Relaxed structures from a DFT study of the reaction IrF6* → IrF5* + F* on Si-terminated IrSi(011) (axes b < a < c) precovered with 7.6 CH3 per nm²

They can include metastable forms and reference structures, such as a clean host or a free molecule. Learned potentials proposed many of the starting structures, and made any amorphous part.

A slab (C12H36Ir48Si48), relaxed in rev-vdW-DF2 with the first 48 atoms held:
144
Lattice="13.176 0 0 -5.5698 11.9409 0 0 0 25" pbc="T T F"
Si 6.923 2.416 6
Si -0.296 2.818 6
Si 2.237 5.401 6
Si 8.194 5.803 6
Si -2.449 8.386 6
Si 3.507 8.788 6
Si 6.04 11.371 6
Si -1.179 11.774 6
Ir 0.398 0.6 6.788
Ir 4.62 2.107 6.788
Ir 8.888 3.585 6.788
Ir -0.066 5.092 6.788
Ir 4.201 6.571 6.788
Ir 8.423 8.078 6.788
Ir -0.485 9.556 6.788
Ir 3.737 11.063 6.788
Ir 6.696 0.194 7.05
Ir 10.963 1.672 7.05
Ir 2.009 3.179 7.05
Ir 6.277 4.657 7.05
Ir -2.677 6.164 7.05
Ir 1.59 7.643 7.05
Ir 5.812 9.15 7.05
Ir -3.096 10.628 7.05
Si 2.703 0.961 7.837
Si 8.66 1.364 7.837
Si 11.193 3.947 7.837
Si 3.973 4.349 7.837
Si 6.506 6.932 7.837
Si -0.713 7.334 7.837
Si 1.82 9.917 7.837
Si 7.777 10.319 7.837
Si 12.434 0.724 8.916
Si 5.215 1.126 8.916
Si 7.747 3.709 8.916
Si 0.528 4.111 8.916
Si 3.061 6.694 8.916
Si 9.018 7.096 8.916
Si -1.625 9.68 8.916
Si 4.331 10.082 8.916
Ir 10.131 0.415 9.704
Ir 1.222 1.894 9.704
Ir 5.444 3.401 9.704
Ir 9.712 4.879 9.704
Ir 0.758 6.386 9.704
Ir 5.025 7.864 9.704
Ir -3.929 9.371 9.704
Ir 0.339 10.849 9.704
Ir 7.504 1.489 9.933
Ir 11.792 2.953 9.867
Ir 7.111 5.936 9.947
Ir -1.863 7.449 9.94
Ir 2.415 8.926 9.937
Ir 6.625 10.459 9.862
Ir 2.824 4.481 9.95
Ir -2.268 11.911 9.955
Si 7.301 8.252 10.624
Si 3.506 2.284 10.686
Si 9.512 2.639 10.668
Si -1.189 5.247 10.704
Si 4.832 5.618 10.706
Si 0.139 8.607 10.707
Si 2.609 11.234 10.695
Si -4.571 11.582 10.687
Si 0.046 2.087 11.805
Si -3.25 8.386 11.842
Si 6.054 2.468 11.875
Si 8.64 5.004 11.897
Si 1.364 5.465 11.885
Si 3.888 8.005 11.87
Si -0.756 10.982 11.909
Si 5.158 11.42 11.889
Ir 10.955 1.78 12.435
Ir 5.884 9.206 12.39
Ir 2.024 3.246 12.601
Ir 7.879 7.221 12.61
Ir 6.74 0.27 12.669
Ir 4.096 1.283 12.682
Ir 8.367 2.735 12.667
Ir -0.604 4.274 12.695
Ir 6.34 4.707 12.68
Ir 3.698 5.734 12.704
Ir -2.658 6.227 12.75
Ir 1.656 7.689 12.69
Ir -0.974 8.706 12.715
Ir 3.21 10.217 12.667
Ir -3.053 10.632 12.72
Ir 7.468 11.746 12.746
Si 1.81 0.97 13.231
Si 8.075 9.479 13.277
Si 9.127 0.525 13.584
Si 4.342 3.534 13.638
Si 5.616 6.997 13.56
Si 0.923 9.928 13.646
Si 10.316 3.868 13.654
Si -0.303 6.489 13.663
C 6.375 0.846 14.708
H 0.206 3.234 14.714
C 1.311 3.175 14.667
C 7.016 4.581 14.718
C -3.166 6.863 14.746
C 2.449 7.503 14.677
H 6.554 1.918 14.808
H 7.94 5.155 14.829
H -3.145 7.957 14.8
H 3.285 8.2 14.803
C -2.647 10.525 14.847
H 2.827 6.478 14.873
H 5.33 0.658 14.999
H 7.243 3.549 15.017
H 9.002 6.544 15.043
H -2.155 9.579 15.108
H -1.969 11.342 15.117
H 1.569 2.264 15.245
H 1.739 4.024 15.209
H 7.024 0.318 15.412
C 9.521 0.297 15.432
H 6.273 4.974 15.417
C 5.646 7.364 15.431
H 1.701 7.716 15.44
H -3.566 10.623 15.444
H 10.617 0.241 15.519
C 4.295 3.397 15.542
C -0.145 6.164 15.539
H -2.465 6.471 15.486
C 0.695 9.912 15.54
C 10.272 3.69 15.551
H 5.329 8.406 15.583
H 3.589 2.611 15.84
H 11.074 2.992 15.842
H -0.824 5.352 15.823
H 0.872 5.835 15.782
H 6.684 7.279 15.789
H 0.258 8.953 15.843
H 3.527 11.297 15.811
H 9.315 3.255 15.867
H 0.003 10.697 15.861
H 5.271 3.143 15.97
H 3.964 4.348 15.992
H 5.004 6.703 16.031
H 9.166 1.127 16.058
H 10.406 4.631 16.098
H 1.645 10.047 16.08
H -0.376 7.041 16.163
